crystal, system, functional, partial charge on the most positive H atom from intrinsic atomic orbital analysis [e]
aqueous [MoO2(HPO4)(H2PO4)(OH)(H2O)]²⁻, "distorted octahedral, singlet, ligand bound by 2 phosphoryl O, protonated at phosphoryl O ×3; ligand, in any protonation state: phosphate", ωB97M-V/SMD//B3LYP-D4 with no outer waters, 0.436